Calculated properties

crystal & symmetry & system & theory & result \\
\hline
CuMn2(PO4)3 & P-1 & - & r²SCAN+U & ΔE_hull 50 meV per atom; ρ 3.66 g/cc \\
K3H5P4O14 & C2/c & - & r²SCAN & heat of formation -2.05 eV per atom \\
Nb2OsPtSn2 & I-42d & 189Os Mössbauer parameters & r²SCAN & Os Mössbauer isomer shift with respect to the ¹⁸⁹Ir source -0.73 mm/s \\
Ca4MgGa3 & P4/mmm & - & r²SCAN & mean atomic volume 25.5 Å^3/atom \\